First-principles data

Within DFT (r2SCAN), CeCuSn (P6₃/mmc, #194) is found to have a ħω_p of 1.61 eV, an rms electron group velocity at EF of 4.14 ×10⁵ m/s, a product of electrical resistivity ρ and carrier mean free path λ of 85.5 ×10⁻¹⁶ Ω m², a smallest intraband plasma frequency of 1.02 eV, a largest intraband plasma frequency of 1.83 eV and a resistivity–mean free path product along the best axis of 67.9 ×10⁻¹⁶ Ω m².
Al₃EuGa (I4mm, #107) was studied in DFT (r2SCAN), where its ħω_p equals 3.63 eV, its rms electron group velocity at EF equals 5.79 ×10⁵ m/s, its product of electrical resistivity ρ and carrier mean free path λ equals 23.5 ×10⁻¹⁶ Ω m², its smallest intraband plasma frequency equals 2.83 eV, its largest intraband plasma frequency equals 3.97 eV and its resistivity–mean free path product along the best axis equals 20.8 ×10⁻¹⁶ Ω m².
Within DFT (r2SCAN), As₃BaNi₄ (P4/mmm, #123) is found to have a ħω_p of 4.11 eV, an rms electron group velocity at EF of 4.31 ×10⁵ m/s, a product of electrical resistivity ρ and carrier mean free path λ of 12.9 ×10⁻¹⁶ Ω m², a smallest intraband plasma frequency of 1.64 eV, a largest intraband plasma frequency of 4.89 eV and a resistivity–mean free path product along the best axis of 9.12 ×10⁻¹⁶ Ω m².
Within DFT (r2SCAN), C₂NiU (P4/nmm, #129) is found to have a ħω_p of 1.84 eV, an rms electron group velocity at EF of 2.47 ×10⁵ m/s, a product of electrical resistivity ρ and carrier mean free path λ of 41.3 ×10⁻¹⁶ Ω m², a smallest intraband plasma frequency of 1.29 eV, a largest intraband plasma frequency of 2.06 eV and a resistivity–mean free path product along the best axis of 33.4 ×10⁻¹⁶ Ω m².
Ce₃Pb₂Sn₅ (Cmmm, #65) was studied in DFT (r2SCAN), where its ħω_p equals 3.43 eV, its rms electron group velocity at EF equals 4.67 ×10⁵ m/s, its product of electrical resistivity ρ and carrier mean free path λ equals 22.0 ×10⁻¹⁶ Ω m², its smallest intraband plasma frequency equals 2.83 eV, its largest intraband plasma frequency equals 3.90 eV and its resistivity–mean free path product along the best axis equals 18.2 ×10⁻¹⁶ Ω m².
Within DFT (r2SCAN), CoTe₂ (Pa3̄, #205) is found to have a ħω_p of 2.34 eV, an rms electron group velocity at EF of 4.08 ×10⁵ m/s, a product of electrical resistivity ρ and carrier mean free path λ of 40.3 ×10⁻¹⁶ Ω m² and a degree of spin polarization of the current of 81 %.
Within DFT (r2SCAN), Y2PdCu3Al4 (P-4m2) is found to have a ħω_p of 5.52 eV, an rms electron group velocity at EF of 6.52 ×10⁵ m/s, a product of electrical resistivity ρ and carrier mean free path λ of 10.9 ×10⁻¹⁶ Ω m², a smallest intraband plasma frequency of 4.57 eV, a largest intraband plasma frequency of 5.94 eV and a resistivity–mean free path product along the best axis of 9.29 ×10⁻¹⁶ Ω m².
Sc4SiCBi (Cmcm) was studied in DFT (r2SCAN), where its ħω_p equals 2.22 eV, its rms electron group velocity at EF equals 2.33 ×10⁵ m/s, its product of electrical resistivity ρ and carrier mean free path λ equals 25.3 ×10⁻¹⁶ Ω m², its smallest intraband plasma frequency equals 2.10 eV, its largest intraband plasma frequency equals 2.30 eV and its resistivity–mean free path product along the best axis equals 23.3 ×10⁻¹⁶ Ω m².